DFT-r2SCAN run on Cs2SiN2 (No. 72) finished: cell volume per atom = 23.4 Å³ per atom
DFT-r2SCAN run on Na3LiGe2O6 (P21) finished: cell volume per atom = 13.0 Å³ per atom
DFT-r2SCAN run on Sm2MgPt2 (No. 127) finished: cell volume per atom = 22.9 Å³ per atom
r2SCANh run on Mg2PtH4 (I4/mmm) finished: cell volume per atom = 10.3 Å³ per atom
DFT-PBE run on PbS2O7 (No. 15) finished: cell volume per atom = 17.7 Å³ per atom
DFT-r2SCAN run on RbNaFe2O4 (No. 7) finished: cell volume per atom = 15.7 Å³ per atom
HSEsol run on CuInSnSe4 (No. 82) finished: cell volume per atom = 25.7 Å³ per atom
DFT-r2SCAN run on Mn2CuGa (P4/mmm) finished: cell volume per atom = 13.7 Å³ per atom